{"compound": "MgCdTe2", "space_group": "P-4m2", "system": "-1.5% biaxial strain in the (001) plane", "method": "PBEsol", "remark": "without LO-TO splitting", "maximum zone-center phonon frequency (no LO-TO splitting) [cm⁻¹]": 263}